[PBE] CNNbW (P3m1), +2.4% biaxial strain in the (0001) plane, other dimensions held: average distance from each atom to its closest neighbor = 2.222 Å, minimum first-shell distance around N = 2.186 Å, maximum distance from N to its first-shell neighbors = 2.371 Å
[PBEsol] Ru-Co-Ni compound RuCoNi (I4mm), on the lattice of FeCoNi: average distance from each atom to its closest neighbor = 2.443 Å, average Ru-site bond length (12 nearest neighbors) = 2.483 Å
[PBE] Ge2S5SbSc, isolated sheet, +1% biaxial strain in its plane: average distance from each atom to its closest neighbor = 2.656 Å, out-of-plane distance between the outermost atoms = 12.36 Å, minimum first-shell distance around Sc = 2.504 Å, maximum distance from Sc to its first-shell neighbors = 2.800 Å
[PBEsol] Ti-W compound Ti2W5 (Fmmm), +2% uniaxial strain along [100], other dimensions held: average distance from each atom to its closest neighbor = 2.732 Å, minimum first-shell distance around Ti = 2.749 Å, maximum distance from Ti to its first-shell neighbors = 2.758 Å
[r2SCAN] Pt-Cu compound PtCu5 (Cmmm), +2% uniaxial strain along [001], other dimensions held: average distance from each atom to its closest neighbor = 2.551 Å, minimum first-shell distance around Pt = 2.609 Å, maximum distance from Pt to its first-shell neighbors = 2.630 Å
[PBEsol] indium gallium aluminum nitride In3GaAl2N6 (P3m1), -3% uniaxial strain along [0001], other dimensions held: average distance from each atom to its closest neighbor = 1.969 Å, minimum first-shell distance around Ga = 1.923 Å, maximum distance from Ga to its first-shell neighbors = 1.996 Å
[PBE] Ga2TeSe, sheet, +1% biaxial strain in its plane: average distance from each atom to its closest neighbor = 2.547 Å, out-of-plane distance between the outermost atoms = 4.886 Å, minimum first-shell distance around Ga = 2.478 Å, maximum distance from Ga to its first-shell neighbors = 2.671 Å
[PBE] hafnium zirconium nitride HfZr3N4 (P4/mmm), +2.4% biaxial strain in the (001) plane, other dimensions held: average distance from each atom to its closest neighbor = 2.276 Å, minimum first-shell distance around Hf = 2.254 Å, maximum distance from Hf to its first-shell neighbors = 2.347 Å